Computed values

Within DFT (r2SCAN), Sc4Rh2CuGa (space group R-3m) is found to have a per-atom electron population of the occupied Ga(4s) states of 1.3, a centre of gravity of the occupied Ga 4s states with respect to the Fermi energy of -6.71 eV, a per-atom electron population of the occupied Ga(4p) states of 2.7 and a centre of gravity of the occupied Ga 4p states with respect to the Fermi energy of -2.46 eV.
HfNb3Mo2 (space group P4/mmm) was studied in DFT (r2SCAN), where its L* (CIELAB colour) equals 83, its color coordinate a* equals 0.00, its CIELAB yellow-blue coordinate b* equals 5 and its metric chroma C*_ab equals 5.
Within DFT (r2SCAN), Sc3Ru3AsP2 (space group P-62m) is found to have a DOS at the Fermi level of 0.33 per eV per atom.
Within DFT (r2SCAN), Sm2Si2O7 (space group P21/c) is found to have a bulk modulus of 115 GPa.